{"compound": "IrSbS", "space_group": "P21/c", "system": "no spin", "method": "r2SCAN", "heat of formation [eV per atom]": -0.6}
{"compound": "LuBiTe2S", "space_group": "Pnma", "method": "r²SCAN+D4", "heat of formation [eV per atom]": -1.1}
{"compound": "Ag2Hg3I8", "space_group": "P-42m", "method": "r²SCAN+D4", "heat of formation [eV per atom]": -0.3}
{"compound": "half-Heusler MnIrSn", "method": "r2SCAN", "heat of formation [eV per atom]": -0.3}
{"compound": "Ni3PtO6", "space_group": "R3", "method": "r2SCAN", "heat of formation [eV per atom]": -1.0}
{"compound": "CaLa4Si3O13", "space_group": "P63", "method": "r2SCAN", "heat of formation [eV per atom]": -3.6}
{"compound": "CdSiO3", "space_group": "R-3", "method": "r2SCAN", "heat of formation [eV per atom]": -2.2, "experiment": "CdSiO3 (phase not stated): formation enthalpy = -284.5 kcal/mol (298 K)"}
{"compound": "hexagonal RbMnCl3", "space_group": "P63/mmc", "method": "r²SCAN+U+rVV10", "heat of formation [eV per atom]": -1.9, "experiment": "formation enthalpy = -224.7 kcal/mol (hexagonal, hexagonal BaTiO3 type, 298 K, solution calorimetry)"}